{"formula": "amorphous indium tin oxide (In:Sn = 1:1 in atomic ratio) with interstitial hydrogen", "case": "averaged over 7 sites with In1Sn1 surroundings", "xc": "HSE06 hybrid DFT", "remark": "a learned potential made the glass; probably too shallow; leaves out levels buried in the valence band", "filled Kohn-Sham level of H relative to the conduction band minimum (charge -1) [eV]": -1.66}